formula & space group & system & method & remark & result & experimental value \\
\hline
In2Ga2AlN5 & I-4m2 & - & RS-DDH & - & theoretical largest E$_g$ near the Fermi energy 2.058 eV; theoretical energy gap between occupied and unoccupied states 2.058 eV & - \\
Sr$_5$Pd$_2$Sn & Fmmm, No. 69 & neutral Sn interstitial (Sn$_\text{i}$), 32-atom simulation cell & r2SCAN+D3(BJ)-ATM & doubtful: a label or description may not fit the structure that was computed & density of electronic states g(E) within roughly 0.4 eV on either side of the Fermi level 0.507 states/eV per atom & - \\
SrCuBi & R3m, No. 160 & - & r²SCAN & - & average volume per atom 28.5 Å^3/atom & - \\
YScAlInN$_4$ & Cm, No. 8 & - & SCAN & doubtful: it includes the strain energy of another functional's geometry & E$_{mix}$ (ref. YSc$_2$InN$_4$ and YAl$_2$InN$_4$, both C2/m) 38.70 meV atom⁻¹ & - \\
α-tungsten diphosphide (100) surface & - & 11.1 Å thick film & PBEsol & - & density of electronic states g(E) within roughly 0.2 eV on either side of the Fermi level 0.430 states/eV per atom & - \\
MgZn$_3$Ge$_2$Si$_2$O$_{12}$ & P1, No. 1 & - & HSE06@PBE & - & theoretical electronic band gap 4.91 eV & - \\
Hf$_2$ZrSnSe$_8$ & P3m1, No. 156 & Sb dopant on a Se site (Sb$_\text{Se}$) (site 2 of 8), 1 out of 24 & r2SCAN+D3(BJ) & - & lattice parameter a 3.788 Å; cell parameter along the c axis 24.54 Å; ⟨d$_{NN}$⟩ (dopant site, 3-fold coordination) 2.919 Å; per-atom volume change ΔV/V$_0$ -0.645 % & - \\
Hf$_2$InTe$_4$ & P2/m, No. 10 & Ti dopant on a Hf site (Ti$_\text{Hf}$) (site 1 of 2), 1 out of 8 & HSE06 & - & density of electronic states g(E) within roughly 0.4 eV on either side of the Fermi level 0.367 states/eV per atom & - \\
MgPd$_2$As (001) surface & Pnma, No. 62 & 5.6 Å thick film & HSE06 & - & density of electronic states g(E) within roughly 0.2 eV on either side of the Fermi level 0.405 states/eV per atom & - \\
SnGeSi$_6$ & P3m1, No. 156 & neutral O in an interstitial position (O$_\text{i}$), 32-atom simulation cell & PBEsol & - & density of electronic states g(E) within roughly 0.4 eV on either side of the Fermi level 0.088 states/eV per atom & - \\
MoIr$_2$ (001) surface & I4$_1$/amd, No. 141 & 11.5 Å thick film & HSE06 & doubtful: it includes the strain energy of another functional's geometry & surface formation energy 3.71 J/m2 & - \\
Sc$_5$SeS$_5$ (100) surface & C2/m, No. 12 & 10.9 Å thick film & PBEsol & - & density of electronic states g(E) within roughly 0.2 eV on either side of the Fermi level 0.496 states/eV per atom & - \\
Ca$_2$SnO$_4$ (dicalcium stannate) & Pbam, No. 55 & Mg dopant on a Sn site (Mg$_\text{Sn}$), 1 out of 4 & HSE12s & - & theoretical largest E$_g$ near the Fermi energy 2.761 eV; theoretical energy gap between occupied and unoccupied states 1.845 eV; M$_{tot}$ per cell 2 μB; largest single-site spin moment (m$_{max}$) 0.825 μB & undoped Ca2SnO4 (Pbam): band gap 5.05 eV \\
Ta$_6$Mo$_5$Co & Immm, No. 71 & neutral Mo vacancy defect (Vac$_\text{Mo}$) (site 3 of 3), vs. pure elements, 24 atoms/cell & SevenNet-l3i5 (machine-learned potential) & - & formation energy E$_f$ 2.62 eV & - \\
Ti$_4$Co (100) surface & I4/m, No. 87 & 14.0 Å thick film & BLYP & - & vacuum work function 3.32 eV & - \\
Ta$_5$Ga$_3$ (100) surface & I4/mcm, No. 140 & 10.2 Å thick film & r²SCAN & - & surface formation energy 2.77 J/m2 & - \\
Ti$_5$Si & R32, No. 155 & neutral Si vacancy defect (Vac$_\text{Si}$), 24-atom simulation cell & LDA & - & density of electronic states g(E) within roughly 0.4 eV on either side of the Fermi level 1.171 states/eV per atom & - \\
chalcopyrite CdGeAs2 & I-42d & Ca substituting for Cd, 1 in 10 & TM & - & theoretical energy gap between occupied and unoccupied states 0.131 eV & - \\
TaRh$_2$Al (110) surface & P4/mmm, No. 123 & 6.1 Å thick film & r2SCAN+SOC & - & theoretical electronic band gap 0.00 eV & - \\
rhombohedral LaK₂RbBr₆ & R3 & Ba_{La} defect, on 1 of 4 sublattice sites & r²SCAN & - & theoretical largest E$_g$ near the Fermi energy 4.448 eV; theoretical energy gap between occupied and unoccupied states 0.000 eV & - \\
SrCa$_5$Zn$_4$ (101) surface & P4/mmm, No. 123 & 10.8 Å thick film & r2SCAN+rVV10 & - & vacuum work function 3.17 eV & - \\
Al$_3$AsSb$_2$ (10$\bar{1}$0) surface & P6$_3$mc, No. 186 & 3.7 Å thick film & MGGAC & - & electron affinity (EA) 3.13 eV & - \\
ScAgSnS4 & Imma & - & r²SCAN & - & lattice parameter a 7.579 Å; cell parameter along the b axis 7.639 Å; cell parameter along the c axis 10.77 Å & - \\
Zr2TiN2 & C2/m & neutral N vacancy (next to 2 Ti and 4 Zr), 30-atom cell & PBEsol & - & density of electronic states g(E) within roughly 0.4 eV on either side of the Fermi level 0.509 states/eV per atom & - \\
SnBr$_2$ (tin dibromide) & P6$_3$/m, No. 176 & neutral Sn-on-Br antisite (Sn$_\text{Br}$) (2-fold site), Sn-rich case, periodic cell with 36 atoms & r2SCAN+rVV10 & - & formation energy E$_f$ 2.13 eV & - \\
MgHf5Ir6 & C2/m & Pt substituting for Ir (next to 6 Hf, 4 Ir and 2 Mg), 1 in 12 & SCAN+rVV10 & - & density of electronic states g(E) within roughly 0.4 eV on either side of the Fermi level 0.480 states/eV per atom & - \\
SnIrPtO$_6$ & Cm, No. 8 & - & LDA & doubtful & ΔH$_f$ -1.15 eV atom⁻¹ & - \\
V2ZrCrN4 & Pmmm & - & PBEsol+DMFT & - & largest persistent d-electron local moment in the paramagnet 2.560 μB; largest equal-time local magnetic moment of any d shell 2.853 μB & - \\
Hg$_3$Zn$_3$S$_2$Se$_4$ & P3m1, No. 156 & Ga dopant on a Zn site (Ga$_\text{Zn}$) (site 2 of 3), 1 out of 12 & r2SCAN+D4 & - & theoretical energy gap between occupied and unoccupied states 0.000 eV & - \\
Ca2Pt4ZnSn3 & P-4m2 & neutral Pt vacancy (site 2 of 3), 30-atom cell & optB88-vdW & - & density of electronic states g(E) within roughly 0.4 eV on either side of the Fermi level 0.475 states/eV per atom & - \\
Ti$_2$Pt$_3$Cu$_3$ & R32, No. 155 & Pd dopant on a Pt site (Pd$_\text{Pt}$), 1 out of 12 & r²SCAN & - & substitution energy E$_{sub}$ 0.54 eV & - \\
Ni$_2$Ge$_3$O$_8$ (110) surface & C2/m, No. 12 & 14.6 Å thick film & vdW-DF2 & - & electron affinity (EA) 5.88 eV & - \\